Simulation summary

At the DFT-PBEsol level, Ag<sub>3</sub>Au<sub>4</sub>Cd<sub>2</sub> [No. 12] shows an isotropic shear modulus μ (Hill approximation) of 36.41 GPa, a polycrystalline Young's modulus (Hill) of 100.0 GPa, a Γ-point frequency of the computational cell's topmost phonon branch of 152.9 cm⁻¹, a Hill-averaged Poisson ratio of 0.374, a polycrystalline longitudinal elastic wave velocity v<sub>l</sub> of 3.565 km s⁻¹ and a polycrystalline transverse sound velocity of 1.599 km s⁻¹.
According to vdW-DF-cx, a neutral iodine antisite on the chlorine site in ClI<sub>3</sub>In<sub>4</sub> [No. 65] (vs. pure elements, 32 atoms/cell) (remark: doubtful: the cell's symmetry or starting geometry may have kept it from a lower structure) has an E<sub>form</sub> of 0.32 eV.
At the optPBE-vdW level, a (11-20) surface slab of IrKS<sub>2</sub> (thickness t ≈ 11 Å (ordered-cell indices), Cs substitution at the outermost K sites) shows an E<sub>vac</sub> − E<sub>CBM</sub> of 2.45 eV.
According to r2SCAN+SOC, neutral interstitial indium in Hf<sub>2</sub>InN [No. 194] (vs. pure elements, 32 atoms/cell) (remark: doubtful: it includes the strain energy of another functional's geometry) has an E<sub>form</sub> of 5.12 eV.